Computed values

one-shot HSE06 on r²SCAN+rVV10 orbitals and geometries predicts that a free-standing (100) film of 6 cation layers cut from antipolar orthorhombic (Pbca) HfO2 (indexed on a 10.0 × 5.2 × 5.0 Å cell, with 2 HCl taken up on each face per 26 Å² cell) (remark: not checked against measurements; the bare film is only metastable) has an average adsorption energy E$_{ads}$ per HCl molecule, referenced to the clean slab (negative if favourable) of -1.688 eV.

r²SCAN+rVV10 predicts that a free-standing (112) film of 8 cation layers cut from tetragonal (P42/nmc) ZrO2 (indexed on a 3.6 × 3.6 × 5.2 Å cell, with 1 H2O taken up on each face per 37 Å² cell) (remark: this method missed its lab check; the bare film is only metastable; it may have no barrier to the lower form; only metastable) has an average adsorption energy E$_{ads}$ per H$_{2}$O molecule, referenced to the clean slab (negative if favourable) of -2.310 eV.

LDA on r²SCAN+rVV10 geometries predicts that a Pca2_1 Hf$_{0.5}$Zr$_{0.5}$O$_{2}$ (101) slab in vacuum (8 cation layers) (polar axis c, Hf and Zr in alternate planes, with 1 × (3 O replaced by 2 N) on each face per 37 Å² cell, faces named by its polarization as cut) (remark: not checked against measurements; the film left that phase as it relaxed, and what it became depends on the search; the bare film is only metastable) has a formation energy from the clean slab per 2 N substituted for 3 O (NH$_{3}$ consumed, H$_{2}$O released, negative if exothermic) of 4.227 eV.